{"formula": "Nb8Ir", "sg": "#69", "case": "Vac_Ir^{0} center, simulation box of 36 atoms", "xc": "r²SCAN+D3(BJ)-ATM", "electronic DOS in a window of about ±0.4 eV centered on the Fermi energy [states/eV per atom]": 0.955}
{"formula": "Sn2Si5", "sg": "#1", "case": "P_Si center (site 7 of 10), 1-in-20 replacement", "xc": "LDA", "remark": "doubtful: it includes the strain energy of another functional's geometry", "energy of substitution [eV]": 0.29}
{"formula": "C14 Laves phase KAg2", "case": "Hf_K center, 1-in-12 replacement", "xc": "HSE12", "electronic DOS in a window of about ±0.4 eV centered on the Fermi energy [states/eV per atom]": 0.310}
{"formula": "MgHfZn2", "sg": "Fm-3m", "case": "In substituting for Zn, 1 in 16", "xc": "GAM", "electronic DOS in a window of about ±0.4 eV centered on the Fermi energy [states/eV per atom]": 0.411}
{"formula": "scheelite-type LaAsO4", "case": "Ge_As center, 1-in-4 replacement", "xc": "GGA-PBEsol", "total spin moment ms of the cell [μ_B]": 1, "highest spin moment of any atom [μ_B]": 0.143}
{"formula": "Sr2InAs2", "sg": "Cmc21", "case": "(100) surface, 8.6 Å film", "xc": "optB88-vdW", "valence band maximum below the vacuum level [eV]": 3.49}
{"formula": "Ag2ZnCl4", "sg": "#82", "case": "Se_Cl center, x_Se = 12.5%", "xc": "r²SCAN", "remark": "doubtful: the cells may differ in a second way, such as a distortion that only some of them made, so their differences needn't come from the stated change", "calculated largest energy gap near the Fermi level [eV]": 1.577, "calculated electronic gap between occupied and empty levels [eV]": 0.522}
{"formula": "Au5Zn2Al2", "sg": "#12", "case": "(010) face, t_film = 8.7 Å", "xc": "PET-OMat-S (machine-learned potential)", "E_surf [J m-2]": 0.63}
{"formula": "Mn2PdN", "sg": "#12", "case": "O_N center, 1-in-8 replacement", "xc": "HSE06", "total spin moment ms of the cell [μ_B]": 0.957, "highest spin moment of any atom [μ_B]": 3.834}
{"formula": "W3Al", "sg": "#223", "case": "In_Al center, 1-in-8 replacement", "xc": "GGA-PBEsol", "energy of substitution [eV]": 1.74}
{"formula": "Nb3WV2C6", "sg": "#6", "case": "Ta_Nb center (site 3 of 3), 1-in-6 replacement", "xc": "r²SCAN", "energy of substitution [eV]": -0.13}
{"formula": "Al6AsP5", "sg": "Cm", "xc": "LDA", "enthalpy of formation [eV per atom]": -0.61}
{"formula": "δ-Pd2Al3", "sg": "#164", "case": "Ga_Pd center, 1-in-12 replacement", "xc": "GGA-PBEsol", "electronic DOS in a window of about ±0.4 eV centered on the Fermi energy [states/eV per atom]": 0.221}
{"formula": "LaRh6In5", "sg": "#65", "case": "Vac_Rh^{0} center (14-fold site), simulation box of 36 atoms", "xc": "HSE06", "electronic DOS in a window of about ±0.4 eV centered on the Fermi energy [states/eV per atom]": 0.297}
{"formula": "LaInZnTeSe2", "sg": "#6", "xc": "HSE06", "crystal density [g/cm3]": 5.107, "average nearest-neighbor distance [Å]": 2.813, "length of lattice vector a [Å]": 9.381, "unit-cell edge length b [Å]": 4.328, "unit-cell parameter c [Å]": 9.976, "∠(a, c) of the conventional cell [deg]": 103.9}
{"formula": "Fe3Co2Ni7", "sg": "#6", "xc": "HSE12", "remark": "doubtful: the cells may be in different spin or electronic states, so their differences needn't come from the stated change", "electronic DOS in a window of about ±0.4 eV centered on the Fermi energy [states/eV per atom]": 0.165, "spin polarisation in the vicinity of the Fermi level [%]": 5.14, "highest spin moment of any atom [μ_B]": 3.459}